Computed values

Compound, Symmetry, System, Theory, Remark, Result, expt.
A7 antimony, -, -, rVV10, -, elastic stiffness c33 38.0 GPa; elastic stiffness c44 26.1 GPa; elastic stiffness c66 31.8 GPa, "C33 45 GPa (single crystal, 295 K), C44 39.5 GPa (α-As type), C66 34.2 GPa (single crystal, 298 K)"
TiOBr, Pmmn, -, revTPSS, it relaxed far from the starting structure, heat of formation -2.19 eV/atom, -
orthorhombic NaB₁₅, No. 74, using the HSE06-relaxed structure, QSGW, -, calculated E_gap 1.00 eV, -
orthorhombic sodium manganese trifluoride (NaMnF₃), No. 62, -, RPBE, -, B_0 52 GPa, -